DFT results

Calculations on a (10-10) slab of Si2CGe in P6_3mc, #186 (14.7 Å film) with PBE+D3(BJ) yield a density of electronic states g(E) within roughly 0.2 eV on either side of the Fermi level of 0.225 states/eV per atom.

Calculations on a (11-20) slab of RuPdSi4 in R-3m, #166 (4.0 Å film) with GGA-PBE yield a density of electronic states g(E) within roughly 0.2 eV on either side of the Fermi level of 0.319 states/eV per atom.

Calculations on a (101) slab of TiV4Si3 in I4/mcm, #140 (6.3 Å film) with LDA yield a density of electronic states g(E) within roughly 0.2 eV on either side of the Fermi level of 1.068 states/eV per atom.

Calculations on a (10-10) surface slab of Pd3PtTe4 (about 7 Å thick) with GGA-PBEsol yield a density of electronic states g(E) within roughly 0.2 eV on either side of the Fermi level of 0.488 states/eV per atom.

Calculations on Ni2AuAlSb2 in R3m, #160 with GGA-PBEsol yield a density of electronic states g(E) within roughly 0.2 eV on either side of the Fermi level of 0.403 states/eV per atom.

Calculations on a (11-20) slab of In2BPSb2 in P3m1, #156 (6.3 Å film) with r2SCAN+SOC yield a density of electronic states g(E) within roughly 0.2 eV on either side of the Fermi level of 0.187 states/eV per atom.

Calculations on the (0001) surface of ZnAg3 in P63/mmc (6.9 Å film) with LDA (remark: doubtful) yield a density of electronic states g(E) within roughly 0.2 eV on either side of the Fermi level of 0.292 states/eV per atom.

With GGA-PBEsol, we obtain for the (110) surface of CoCu2 in I4/mmm (8.7 Å film) a density of electronic states g(E) within roughly 0.2 eV on either side of the Fermi level of 0.883 states/eV per atom, a spin polarisation near the Fermi level of -70.51 % and a maximum spin magnetic moment on a single atom of 1.760 μB.

With GGA-PBE, we obtain for the (100) surface of TaWSi4 in C2/m (8.0 Å film) a density of electronic states g(E) within roughly 0.2 eV on either side of the Fermi level of 0.596 states/eV per atom.

With GGA-PBE, we obtain for Ni3Cu in I4/mmm a density of electronic states g(E) within roughly 0.2 eV on either side of the Fermi level of 1.247 states/eV per atom, a mean carrier speed at the Fermi energy of 2.113 10⁵ m/s, a spin polarisation near the Fermi level of -68.40 % and a maximum spin magnetic moment on a single atom of 0.557 μB.

With GGA-PBE, we obtain for a (0001) slab of hexagonal close-packed thallium (13.9 Å film) a density of electronic states g(E) within roughly 0.2 eV on either side of the Fermi level of 0.532 states/eV per atom.

Calculations on the (100) surface of Ni2GaSb in Pmn21 (5.5 Å film) with GGA-PBE yield a density of electronic states g(E) within roughly 0.2 eV on either side of the Fermi level of 0.655 states/eV per atom.

Calculations on a (11-20) slab of ZrTiN2 in R-3m, #166 (4.7 Å film) with GGA-PBEsol (remark: doubtful) yield a density of electronic states g(E) within roughly 0.2 eV on either side of the Fermi level of 0.525 states/eV per atom.

With r²SCAN, we obtain for PdNiGeSi in Pmm2, #25 a density of electronic states g(E) within roughly 0.2 eV on either side of the Fermi level of 0.275 states/eV per atom and a mean carrier speed at the Fermi energy of 6.584 10⁵ m/s.

Calculations on a (111) slab of bcc iron in Im-3m, #229 (5.6 Å film) with AM05 yield a density of electronic states g(E) within roughly 0.2 eV on either side of the Fermi level of 1.469 states/eV per atom, a spin polarisation near the Fermi level of -15.19 % and a maximum spin magnetic moment on a single atom of 2.977 μB.

With GGA-PBEsol, we obtain for a (001) surface slab of CuAuSn (about 13 Å thick) a density of electronic states g(E) within roughly 0.2 eV on either side of the Fermi level of 0.401 states/eV per atom.

With PW91, we obtain for a (001) slab of fcc cobalt (20.8 Å film) a density of electronic states g(E) within roughly 0.2 eV on either side of the Fermi level of 1.115 states/eV per atom, a spin polarisation near the Fermi level of -74.28 % and a maximum spin magnetic moment on a single atom of 1.843 μB.

Calculations on PdAs2 (palladium diarsenide) in I4/mmm, #139 with r2SCAN+rVV10 yield a density of electronic states g(E) within roughly 0.2 eV on either side of the Fermi level of 0.397 states/eV per atom and a mean carrier speed at the Fermi energy of 8.136 10⁵ m/s.

With GGA-PBE, we obtain for an isolated sheet of MoReSe4 in Cm, #8 (1 layer) a density of electronic states g(E) within roughly 0.2 eV on either side of the Fermi level of 0.425 states/eV per atom.

Calculations on a (100) slab of B27 titanium monosilicide (16.3 Å film) with r2SCAN+rVV10 yield a density of electronic states g(E) within roughly 0.2 eV on either side of the Fermi level of 0.445 states/eV per atom.

Calculations on hcp Ru in P63/mmc with optB88-vdW yield a density of electronic states g(E) within roughly 0.2 eV on either side of the Fermi level of 0.866 states/eV per atom.

Calculations on an isolated sheet of SnSTe in P3m1, #156 (3 layers) with r²SCAN yield a density of electronic states g(E) within roughly 0.2 eV on either side of the Fermi level of 0.238 states/eV per atom.

With GGA-PBEsol, we obtain for TiWGe2Si2 in F222, #22 a density of electronic states g(E) within roughly 0.2 eV on either side of the Fermi level of 0.397 states/eV per atom, a Hill-averaged shear modulus GH of 104.1 GPa and a Young's modulus (Voigt–Reuss–Hill average) of 259.1 GPa.

Calculations on a (010) slab of MnP-type zirconium monotelluride in Pnma, #62 (7.5 Å film) with GGA-PBEsol yield a density of electronic states g(E) within roughly 0.2 eV on either side of the Fermi level of 0.672 states/eV per atom.